Calculated properties

crystal & space group & case & method & remark & result \\
\hline
baddeleyite-type hafnium oxide & - & Ba incorporated on the Hf sublattice neighboring Ta incorporated on the Hf sublattice, total magnetization (μB): 1 for q = -2, 2 for q = -3 & r2SCAN & the spin is unsure; the pair isn't bound at some charges; one charge would lose its carrier to a band; the host also self-traps holes; such energies were too low in their lab check & vertical emission energy if radiative (hole capture at charge -3) 4.06 eV \\
anatase TiO2 (101) (bulk I41/amd, free-standing slab, 6 cation layers) & - & 2×1 lateral cell (39 Å²), no adsorbates, 1 substitutional Hf at Ti sites, dopants in the subsurface cation layer & r2SCAN+rVV10 & this method missed its lab check & segregation energy from the film's middle (negative if favorable) -0.043 eV per Hf \\
β-Si3N4(0001) covered with NH2 (6.0 nm⁻²) and NH (6.0 nm⁻²) & - & band of the bend of NH bonded to two Si (the lower in wavenumber of 2 such; one mode per cell) at the reacting site before the step N-H* + N-Hf(NH2)3* → (N)2Hf(NH2)2* + NH3 (earlier: HfCl4 binds at N-H and loses Cl as HCl, then NH3 replaces the grafted group's Cl with NH2, releasing HCl (three times)), slab model with a cell area of 1.5 nm² & PBEsol & not checked against measurements; rough, from few k-points & infrared intensity (per cell, summed over both in-plane directions) 390 km/mol \\
RhCl2 on Al/Rh-terminated RhAl(110) with 5.9 preadsorbed AlCl per nm² & - & periodic surface cell of 1.01 square nanometres & rev-vdW-DF2 & the layer rearranges into a higher form than its reference, and a lower one may exist; an adsorbed state may be short-lived & net Bader charge on the adsorbate -1.65 e; work function change on adsorption -0.15 eV; highest harmonic wavenumber of the adsorbate 310 cm-1 \\
a-In-Ga-O (cation ratio In:Ga = 1:5) & - & O atom (bonded to 2 In and 1 Ga; 3.97 Å from the defect) at an O vacancy holding two H (charge 0; as two H on metals; the missing O was bonded to 3 Ga; nearest metals Ga at 2.0 Å, Ga at 2.1 Å, Ga at 2.5 Å, Ga at 3.4 Å and In at 3.5 Å) & r2SCAN & not checked against measurements; a learned potential made the glass; with the core hole its sign may differ & initial-state O 1s binding-energy shift (relative to its element's mean in the defect-free film) -0.65 eV; initial-state O 1s binding-energy shift (relative to the same atom without the defect) 0.00 eV \\
tetragonal zirconium silicate & I41/amd & F incorporated on the O sublattice neighboring a H interstitial defect, charge 0, atom: F with 1 Si at 2.12 Å, 2 Zr at 2.19 to 2.25 Å and 7 O at 2.37 to 2.74 Å, part of the defect & r2SCAN & - & Bader charge of F (ground state) -0.81 e \\
aqueous oxidation of the Si-Sb bond of SiH2(OH)-SbH2 (a cluster model of antimony-doped silicon) by peracetic acid with HF & - & 3 additional explicit water molecules, 1 M preassociated etchant, single-step oxidation & LC-ωPBE-D3(BJ)/SMD//B3LYP-D4 & this method missed its lab check & Gibbs energy barrier at 25 °C (largest rise from the reactants or any minimum reached first) 73.2 kJ/mol; log10 of the Eyring rate per bond in s⁻¹ (25 °C, 1 mol/L of preassociated etchant) 0.0 \\
hydroxylated (101) face of α-cristobalite SiO2 with 4.9 OH nm⁻² present as single silanols & - & band of the umbrella of CH3 bonded to C (2 modes per cell) at the reacting site after the step O-SiMe3* + AlMe2(OiPr) → O-AlMe(OiPr)* + SiMe4 (earlier: SiMe3(NMe2) binds at O-H and loses NMe2 as HNMe2), slab model with a cell area of 1.6 nm² & PBEsol & not checked against measurements; the product may have lower forms & infrared intensity (per cell, field normal to the surface) 16 km/mol \\
(111) face of TiN with NH filling all positions of the missing next nitrogen layer & - & F atom (bonded to Ti of the surface; accepting an H bond from N; one of 2 alike) of reacted F2 (split into 2 × F (on Ti)), 1.08 nm⁻² coverage & r2SCAN+rVV10 & an idealized termination; other products may be lower & bond length F-Ti (to the surface) 1.85 Å; hydrogen-bond length from H to its acceptor (accepted from N) 2.20 Å; height above the adsorbate-free surface's top heavy atom 2.2 Å \\
sapphire (alumina) & - & La incorporated on the Al sublattice neighboring La incorporated on the Al sublattice, most stable geometry for each charge state & DD-r2SCAN & not checked against measurements & relaxation volume (charge 0) 35.1 Å³; slope of the formation energy with tensile biaxial strain in the (001) plane (charge 0) -1297 meV/%; slope of the formation energy with tensile strain under uniaxial stress along [100] (charge 0, minimum over orientations) -484 meV/%; slope of the formation energy with tensile strain under uniaxial stress along [100] (charge 0, maximum over orientations) -442 meV/% \\
InGaZnO4 in a low-density amorphous state at 5.53 g/cm³ & - & O atom (bonded to 2 In, 1 Ga and 1 Zn; 3.47 Å from the defect) at an O vacancy with one H 2.7 Å away (charge -1; as H on metal; the missing O was bonded to 2 In and 1 Zn; the metals nearest to the vacant site are Zn at 1.7 Å, In at 1.7 Å, In at 2.3 Å, Zn at 3.2 Å and In at 3.3 Å) & HSE06 on r2SCAN geometries & such values missed their lab check; a learned potential made the glass; metals trap two of the electrons, and in HSE06 such forms are almost never as stable as charge +1 & quadrupole coupling C_Q of ¹⁷O -3.19 MHz \\
pre-reaction complex of the gas-phase ligand exchange SiH3OCH3 + BH3 → SiH4 + BH2OCH3 & - & calculated as a singlet & ωB97X-D3(BJ) & - & B-O distance (bond that the reaction forms) 1.64 Å; B-O Mayer bond order (bond that the reaction forms) 0.51 \\
single Al adatom at an Ta-substituted B-type step of Al(111), with every second edge atom replaced by Ta & - & - & transition-state theory on r2SCAN+rVV10 & this method missed its lab check on barriers; the added element's arrangement is assumed; the prefactor is assumed, and may be tenfold off & rate per path of hopping along the step's foot (25 °C) 46000 s⁻¹; rate per path of hopping along the step's foot (100 °C) 1.7e+06 s⁻¹; rate per path of hopping along the step's foot (250 °C) 1e+08 s⁻¹; rate per path of hopping along the step's foot (400 °C) 9.8e+08 s⁻¹ \\
HZO & P-1 & Ba incorporated on the Zr sublattice, chemically ordered alloy, growth conditions giving the lowest formation energy, Δμ(Ba) = -5.74 eV, Δμ(Zr) = -9.04 eV with respect to elemental Ba and Zr & r2SCAN with HSE06 band edges & not converged with the cell's size; not checked against measurements & formation energy with Fermi level at valence band top (charge +4) 2.68 eV; formation energy with Fermi level at valence band top (charge +3) 3.54 eV; formation energy with Fermi level at valence band top (charge +1) 5.07 eV; formation energy with Fermi level at valence band top (charge 0) 5.70 eV; formation energy with Fermi level at valence band top (charge -2) 8.73 eV; formation energy with Fermi level in mid gap 3.35 eV \\
hexagonal zirconium diboride & P6/mmm & lithium impurity atoms dissolved, chemical-potential range limited by precipitation of the pure elements or by vacancies forming spontaneously, without other compounds as competing phases & RPBE on r2SCAN geometries & the same calculation in r2SCAN missed its lab check; may not be converged with the cell's size; this route is in doubt & equilibrium activation energy of diffusion by Zr vacancies, from its most stable site (Zr-rich) 9.78 eV; equilibrium activation energy of diffusion by Zr vacancies, from its most stable site (B-rich) 6.79 eV \\
gaseous SnCl2(OMe) & - & name: dichloro(methoxo)tin & binary-encounter-Bethe (BEB) theory on G0W0 levels//ωB97X-D3(BJ) & not checked against measurements & electron-impact ionization rate coefficient (Maxwellian electrons, kT = 2 eV) 3.3e-16 m³/s; electron-impact ionization rate coefficient (Maxwellian electrons, kT = 3 eV) 3e-15 m³/s; electron-impact ionization rate coefficient (Maxwellian electrons, kT = 5 eV) 2.1e-14 m³/s; electron-impact ionization rate coefficient (Maxwellian electrons, kT = 10 eV) 1.1e-13 m³/s \\